Computed values

crystal	system	method	remark	quadrupole coupling C_Q of ⁶⁷Zn [MHz]
low-density a-InGaZnO4 (ρ = 4.75 g/cm³)	Zn atom (bonded to 3 O; 3.68 Å from the defect) at interstitial H (charge +1; as a hydroxyl; nearest metals Zn at 2.5 Å, Ga at 2.6 Å, Zn at 2.6 Å, In at 2.6 Å and In at 2.8 Å)	HSE06 on r²SCAN geometries	such values missed their lab check; a learned potential made the glass	52.1